DFT results

Task: estimate the DFT (PBEsol) result for CaAu2Ag2 [#139].
Answer: volume 20.6 Å3/atom

Task: estimate the r²SCAN+D3(BJ)-ATM result for Ba2BiSbO6 [R-3].
Answer: formation energy per atom -2.28 eV per atom

Task: estimate the r2SCAN meta-GGA result for Be2Sn2P3As [C2] (+2.4% biaxial strain in the (001) plane, other dimensions held) (remark: doubtful).
Answer: average high-frequency dielectric constant 10.36 and mean long-wavelength refractive index 3.219

Task: estimate the DFT (PBEsol) result for MoAlSb [#107].
Answer: product of resistivity and electron mean free path in the ab plane 80.90 10⁻¹⁶ Ω m², ρ_0λ along c 62.05 10⁻¹⁶ Ω m², ν (Hill average) 0.186, polycrystalline P-wave velocity 6.317 km/s, transverse elastic wave velocity in the polycrystal 3.922 km/s and θ_D^el 502.3 K

Task: estimate the PET-OMat-S (machine-learned potential) result for K2YSbTe4 [#10] (remark: without LO-TO splitting).
Answer: maximum zone-center phonon frequency (no LO-TO splitting) 166 cm-1

Q: What does r2SCAN meta-GGA give for Sr2Sn [#225] (P = 2 GPa)?
A: The lattice constant a is 7.839 Å, the density is 4.053 g/cc, the mean nearest-neighbour distance is 3.394 Å, the shortest Sr nearest-neighbour distance is 3.394 Å, the longest center-to-vertex distance in the Sr coordination polyhedron is 3.394 Å and the ΔV/V_0 is -6.294 %.
In the lab, Sr2Sn (NiSiTi type, Pnma) at ambient pressure shows a density of 4.29 g/cm³ (X-ray diffraction).

Q: What does HSE06 hybrid DFT give for ReCoB2 [#38]?
A: The density of states within about 0.2 eV of the Fermi energy is 0.373 states/eV per atom, the mean Fermi speed is 4.080 10⁵ m/s, the Hill shear modulus is 159.5 GPa, the E_Hill is 416.3 GPa, the ν (Hill average) is 0.305 and the polycrystalline P-wave velocity is 6.726 km/s.

Q: What does r2SCAN meta-GGA give for PdAu2Sn4 [#166] (uniaxially strained by +3% along [0001], zero transverse strain)?
A: The frequency of the lowest Γ-point optical mode (negative values denote imaginary frequencies) is 18.85 cm-1.

Task: estimate the r2SCAN meta-GGA result for Nb3W5 [#229].
Answer: density of states within about 0.2 eV of the Fermi energy 0.442 states/eV per atom

Q: What does DFT (PBEsol) give for CdCo2P2 [#139] (-0.75% (100) biaxial strain) (remark: without LO-TO splitting)?
A: The maximum zone-center phonon frequency (no LO-TO splitting) is 493 cm-1.

Task: estimate the r2SCAN meta-GGA result for Sn2Ge2SSe3 [R3m] (remark: without LO-TO splitting).
Answer: maximum zone-center phonon frequency (no LO-TO splitting) 242 cm-1

Q: What does r2SCAN meta-GGA give for AcLu3O4Se2 [#8]?
A: The volume is 17.9 Å3/atom.